Simulation summary

r2SCAN predicts that LuMoO₄Cl in P-1, triclinic has a B_0 of 74 GPa.
r2SCAN gives ScNi₅P in P4/mmm, tetragonal a B_0 of 179 GPa.
r2SCAN+rVV10 predicts that InSn₃Te₄ in P4/mmm, tetragonal has a B_0 of 46 GPa.
r2SCAN predicts that PtTi3Te6 in R-3 has a B_0 of 55 GPa.
r2SCAN gives Zr₃Zn₂Ga₄ in C2/m, monoclinic a B_0 of 121 GPa.
r2SCAN predicts that InAlMoO₆ in P4₂nm, tetragonal has a B_0 of 211 GPa.
r2SCAN gives Y₄Ga₃Si in Pmm2, orthorhombic a B_0 of 77 GPa.
r2SCAN+rVV10 predicts that RbNb₂PSe₁₀ in Pc, monoclinic has a B_0 of 22 GPa.
r2SCAN gives Zn2Sc2O5 in R3m a B_0 of 161 GPa.
r2SCAN+U predicts that SrCeI₄ in C2/c, monoclinic has a B_0 of 22 GPa.
r2SCAN gives Eu₂BN₂I in P2₁/m, monoclinic a B_0 of 38 GPa.
r2SCAN+U+rVV10 predicts that ZnMn3O10 in P1 has a B_0 of 43 GPa.